DFT results

## NbTi<sub>3</sub>O<sub>8</sub> (No. 71)
DFT (PBEsol) results
average DOS within approximately ±0.4 eV of the Fermi level: 0.474 states/eV per atom

## Ta<sub>3</sub>B<sub>2</sub>As (No. 194)
HSE06 hybrid DFT results
average DOS within approximately ±0.4 eV of the Fermi level: 0.148 states/eV per atom

## ZrTa<sub>3</sub>Ir<sub>4</sub>Si<sub>4</sub> (No. 6), neutral Ta monovacancy (VTa) (next to 6 Ir, 5 Si, 2 Ta and 2 Zr), 24-atom host supercell
DFT-LDA results
average DOS within approximately ±0.4 eV of the Fermi level: 0.522 states/eV per atom

## YCo<sub>4</sub>Ni<sub>8</sub> (No. 12), neutral Ni monovacancy (VNi) (10-fold site), 26-atom host supercell
DFT (PBEsol) results
average DOS within approximately ±0.4 eV of the Fermi level: 1.379 states/eV per atom
spin polarization near the Fermi level: -63.10 %
M<sub>tot</sub> per cell: 19.58 μ_B
largest local spin magnetic moment μ<sub>spin</sub>: 1.630 μ_B

## PdNi<sub>2</sub>Se<sub>2</sub> (No. 12), neutral Pd monovacancy (VPd) (site 1 of 3), 40-atom host supercell
HSE06 hybrid DFT results
average DOS within approximately ±0.4 eV of the Fermi level: 0.531 states/eV per atom

## NiAs-type PtSn (No. 194), As at the Sn position (AsSn), 1 of 24 replaced
HSE06 hybrid DFT results
average DOS within approximately ±0.4 eV of the Fermi level: 0.268 states/eV per atom

## Ca<sub>2</sub>PtPd<sub>3</sub>Al<sub>4</sub> (No. 115)
r²SCAN+rVV10 results
average DOS within approximately ±0.4 eV of the Fermi level: 0.450 states/eV per atom

## Y<sub>5</sub>Cd (No. 123)
DFT-LDA results
average DOS within approximately ±0.4 eV of the Fermi level: 1.302 states/eV per atom

## Ta<sub>2</sub>V<sub>3</sub>Sn (No. 194)
HSE06 hybrid DFT results
average DOS within approximately ±0.4 eV of the Fermi level: 0.870 states/eV per atom

## CoPt3Cu8Al2 (Pm)
DFT (PBEsol) results
average DOS within approximately ±0.4 eV of the Fermi level: 0.530 states/eV per atom
spin polarization near the Fermi level: -29.94 %
largest local spin magnetic moment μ<sub>spin</sub>: 1.745 μ_B
E<sub>mix</sub> (ref. Pt<sub>2</sub>Cu<sub>4</sub>Al and Co<sub>2</sub>Cu<sub>4</sub>Al, both R3m): 13.90 meV per atom

## AgCu<sub>6</sub>In (No. 187), neutral Cu monovacancy (VCu) (site 1 of 2), 24-atom host supercell
HSE06 hybrid DFT results
average DOS within approximately ±0.4 eV of the Fermi level: 0.224 states/eV per atom

## Heusler MnFe2Al (Fm-3m), Mo substituting for Mn, 1 in 8
r2SCAN meta-GGA results
remark: not the ground state; doubtful
average DOS within approximately ±0.4 eV of the Fermi level: 0.955 states/eV per atom
spin polarization near the Fermi level: -46.24 %
M<sub>tot</sub> per cell: 57.27 μ_B
largest local spin magnetic moment μ<sub>spin</sub>: 2.819 μ_B

## Ti5Rh3 (P63/mcm), Mo substituting for Ti (8-fold site), 1 in 20
r2SCAN meta-GGA results
average DOS within approximately ±0.4 eV of the Fermi level: 1.038 states/eV per atom

## Nb<sub>3</sub>WCo<sub>2</sub> (No. 123)
r²SCAN+rVV10 results
average DOS within approximately ±0.4 eV of the Fermi level: 0.613 states/eV per atom
spin polarization near the Fermi level: 34.18 %
largest local spin magnetic moment μ<sub>spin</sub>: 1.675 μ_B

## Hf<sub>3</sub>PtS<sub>4</sub>Te<sub>4</sub> (No. 10), neutral Te monovacancy (VTe) (site 2 of 2), 24-atom host supercell
HSE06+D3(BJ) results
remark: doubtful: the average over energy may be far from the value at the Fermi level itself, and can even change the other way
average DOS within approximately ±0.4 eV of the Fermi level: 0.246 states/eV per atom

## Ti4C2SbP (P-6m2), Ge substituting for Sb, 1 in 4
DFT (PBEsol) results
average DOS within approximately ±0.4 eV of the Fermi level: 0.444 states/eV per atom